Computed values

HISS + one-dimensional multiphonon theory with HSE06 coupling run on low quartz (silicon dioxide), S–Li defect pair (S(O)–Liᵢ), total magnetic moment 1 μB for q = 0 and 0 μB for q = -1 (remark: one charge is never the lowest (negative U); depends on where the coupling is taken; such values missed their lab check badly, and real capture can be far faster) finished: direct multiphonon electron capture cross-section at 300 K, charge state 0 = 1.1e-15 cm²
DFT (PBEsol) run on ruthenium metal (space group P6₃/mmc, hexagonal), random substitution of ruthenium by iodine, N_defects/N_sites = 3.1/100 finished: root mean square deviation (RMSD) of atomic positions from the lattice sites = 0.06 Å, largest principal strain against the perfect crystal at equal volume, in any cell, uncertain by up to 2 points = 0.2 %
r2SCAN on r2SCAN+rVV10 geometries run on (-111)-oriented monoclinic HfO₂ after surface hydroxylation (2.3 × 10¹⁴ terminal and 2.3 × 10¹⁴ bridging OH groups/cm²), surface O atom (bonded to 3 Hf, and to W of the adsorbate; 1.0 Å below the adsorbate-free surface's top heavy atom) beside the adsorbed product of the step O-H* + WCl5 → O-WCl4* + HCl, coverage = 0.76/nm2 (remark: the product may have lower forms) finished: ground-state Bader charge of O = -1.33 e, Bader charge on O in the core-hole state, including the charge of the hole = -0.83 e
rev-vdW-DF2 run on reaction Al(CH3CH(CH2)CH3)3* → Al(CH3CH(CH2)CH3)2* + CH3CH(CH2)CH3* on Al-terminated RuAl(100) precovered with 6.2 CO per nm², surface cell area 1.61 nm² (remark: this method missed its lab check on clean surfaces' barriers; the layer rearranges into a higher form than its reference, and a lower one may exist; an adsorbed state may be short-lived; the barrier may be far too high, as the path may not begin at the reactant's lowest pose; only an estimate, as no saddle converged) finished: Ea from the adsorbed reactant = 1.13 eV
ωB97M-V/C-PCM//B3LYP-D4 run on the aqueous oxidation of the Ge-H bond of Ge(SiH3)3-H (a cluster model of SiGe) by H2O2 with NH3, 3 further explicit waters, etchant at 1 mol/L, its parts already together, one-step oxidation (remark: this method missed its lab check; B3LYP-D4 and ωB97M-V disagree, so the saddle may be misplaced; probably too high, as this functional overestimates saddles with a long O-O bond; ωB97M-V's barriers for Ge and SiGe are far above those from measured etch rates) finished: Gibbs energy of activation at 25 °C taken as the largest increase from the reactants or any preceding minimum = 166.9 kJ mol⁻¹, log10 of the pseudo-first-order Eyring rate constant per bond in s⁻¹ at 25 °C and 1 mol/L preassociated etchant = -16.4
DFT (r2SCAN) run on SiGe (F-43m) with Be on 6.25% of the Ge sites (1.5×10²¹ cm⁻³), ordered alloy, periodic array of neutral dopants, at the undoped r2SCAN lattice, no spin-orbit coupling (remark: the same calculation in HSE06 missed its lab check) finished: calculated band-gap change ΔEg for jellium hole doping of the pure host to the same carrier concentration = 0.064 eV, optical effective mass for the same hole doping modelled by a uniform neutralising background instead of dopants = 0.394 m₀, unscreened plasma energy of the undoped host at the same hole concentration with a jellium background = 3.20 eV
transition-state theory on RPBE with r2SCAN+rVV10's prefactor run on a single Zn adatom on Ir(111) (remark: the same calculation in r2SCAN+rVV10 missed its lab check on barriers) finished: single-path hopping rate in the most favourable direction at 25 °C = 3.8e+10 s⁻¹, single-path hopping rate in the most favourable direction at 100 °C = 8.5e+10 s⁻¹
r2SCAN on r2SCAN+rVV10 geometries run on freestanding AlN thin film with (110) surfaces and 10 cation layers derived from the Fm-3m rocksalt structure, cell: 2×2, cell area: 46 Å², H₂O uptake: 2 per face per cell (remark: the same calculation in r2SCAN+rVV10 missed its lab check) finished: γ_surf (mean of both faces, relative to the crystal and free H2O at 0 K) = 0.30 J/m2, average adsorption energy E_ads per H₂O molecule, referenced to the clean slab (negative if favourable) = -4.655 eV